Calculated properties

CdZnO2 (Cmmm) by DFT (r2SCAN) -> ρ 5.930 g cm⁻³, average nearest-neighbor distance 2.024 Å, a 7.907 Å, unit-cell parameter b 8.748 Å, c-axis length 3.397 Å, average nearest-neighbor distance at the 4-coordinate Cd site 2.202 Å
chalcopyrite MgSiN2, biaxially strained by -2.4% in the (001) plane by DFT-PBEsol -> total energy per atom referenced to zero strain 6.644 meV per atom, average in-plane normal stress (+ tensile, − compressive) -4.261 GPa
Ge1 O4 Zr1 (P-4m2, tetragonal) by HSE06@PBE -> calculated minimum direct band gap 2.336 eV
Cr2 O3 S3 Y2 (P-4m2, tetragonal) by MACE-MPA-0 (machine-learned potential) (remark: without LO-TO splitting) -> highest optical phonon frequency at Γ 585 1/cm
Fe1 Pd1 (R-3m, rhombohedral) by DFT-PBE -> a 2.716 Å, c-axis length 13.07 Å, ρ 9.684 g cm⁻³, average nearest-neighbor distance 2.684 Å
Mo1 N4 Nb1 Ti2 (P2/m, monoclinic) by rev-vdW-DF2 -> enthalpy of formation -1.40 eV atom⁻¹
Bi1 Ge2 N4 Tl1 (I-4, tetragonal) by SCAN (remark: doubtful) -> mean density of states in a window of roughly ±0.2 eV centred on EF 0.189 states/eV per atom
Al4P3As (Cm), -3.6% uniaxial strain along [010] by MACE-MPA-0 (machine-learned potential) -> mean atomic volume 20.9 Å³ per atom
high tridymite (SiO2), +3% [1-100]/[11-20] shear strain by HSE06@PBE -> calculated E_gap 7.12 eV; vs measured: unstrained SiO2 (phase not stated): band gap 9.0 eV (300 K)
O8 Si3 Te1 (C2, monoclinic) by MACE-MPA-0 (machine-learned potential) (remark: without LO-TO splitting) -> highest optical phonon frequency at Γ 1138 1/cm
Nb1 O6 Pb2 Ru1 (P4/mmm, tetragonal) by DFT-PBE -> a 4.053 Å, c-axis length 8.020 Å, ρ 8.879 g cm⁻³, average nearest-neighbor distance 2.146 Å, shortest bond length from O to its first coordination sphere 1.972 Å, d_max from O to its first coordination shell 2.038 Å
ZrNbCN (P4/mmm) by MACE-MPA-0 (machine-learned potential) -> enthalpy of formation -1.14 eV atom⁻¹